PBE0-D3(BJ)/SMD//B3LYP-D4 run on the aqueous cleavage of the Sc-O bond of ScF2(H2O)-OSc(OH)2(H2O) (a cluster model of Sc2O3) by H3PO4, 3 further explicit waters, etchant at 1 mol/L, a path on which the metal first binds the new group (remark: this method missed its lab check; the metal has fewer neighbors than in many solids, so may react far more easily than its film; the metal may hold too few waters; ωB97M-V's barriers on metals are below measured ones; forms with a further bridge, which can be much lower, were left out) finished: ΔG‡ at 25 °C (maximum rise in G from the reactants or any prior minimum) = 41.4 kJ/mol, log10 of the per-bond transition state theory rate in s⁻¹ at 25 °C in 1 M etchant = 5.5
HSE run on β-Si₃N₄ [P6₃/m, no. 176], substitutional Rh impurity at the Si site, charge 0, spin 1/2, about Cs symmetry, nucleus: Si with 4 N at 1.69 to 1.74 Å, 3.13 Å from the atom with the most spin, mean of 2 alike (remark: the isotropic part lacks core polarization) finished: isotropic ²⁹Si hyperfine parameter A_iso = -20.7 MHz, b(²⁹Si) (A∥ = a + 2b) = -1.74 MHz